* TbOF (space group R-3m): PBEsol net moment 2.00 μB/atom
* LuScNb2Si2 (space group P21/m): HSE06 (remark: doubtful: it includes the strain energy of another functional's geometry) energy relative to the P4mm order -3.888 meV/atom
* HfCo4Ge3 (space group I4/mmm): HSE06 (remark: doubtful: it relaxed to a cell whose proportions differ from the given one's by over 8%) net moment 0.48 μB/atom
* TiNi3 (space group P63/mmc): PET-OMat-S (machine-learned potential) energy of formation -0.47 eV/atom; vs experiment: TiNi3 (hexagonal, P63/mmc): formation enthalpy -33.5 kcal/mol (298 K)
* LiNbIrIn (space group F-43m): HSE12 calculated band gap 1.35 eV
* YPdAu4 (space group F-43m): PBEsol transverse speed of sound in a polycrystal 1.810 km/s, elastic Debye temperature 228.8 K
* Cd3Al2P4 (space group C2/c): r2SCAN mean distance from the Cd site to its first shell of neighbours 3.141 Å
* TiRuRhIn (space group F-43m): r2SCAN bulk modulus 205 GPa